According to DFT-PBEsol, trirutile MgSb2O6 has a mean electron effective mass of 0.26 m_e.
According to DFT-PBEsol, Zr5CN4 in R-3m (+1.6% biaxial strain in the (10-10) plane) has a strain normal to the (10-10) plane of -1.166 %.
At the r²SCAN+rVV10 level, ZrCl3 in P6_3/mcm (-2.4% biaxial strain in the (10-10) plane) shows a calculated band gap of 0.00 eV.
At the DFT-PBE level, Ga13Ge2 in R-3m (remark: without LO-TO splitting) shows a highest zone-center phonon frequency of 269 cm-1.
According to PET-OMat-S (machine-learned potential), InGa2PAs2 in I-4m2 has a bulk modulus of 60 GPa.
At the DFT (LDA) level, an ultrathin sheet of ZnPbSe2 (+3% biaxial strain in its plane) shows a lowest optical phonon at the zone centre (negative if imaginary) of 23.56 cm⁻¹.
At the PET-MAD-S 1.6+D3(BJ) (machine-learned potential) level, HfTiS4 in P-3m1 (+2.4% uniaxial strain along [0001], other dimensions held) (remark: without LO-TO splitting) shows a highest zone-center phonon frequency of 373 cm-1.
At the DFT-PBE level, TiAs in Fm-3m shows a lattice constant a of 5.189 Å, a density of 5.836 g/cm³, a mean distance to the nearest neighbour of 2.595 Å, a shortest distance from As to its first shell of neighbours of 2.595 Å and a longest distance from As to its first shell of neighbours of 2.595 Å.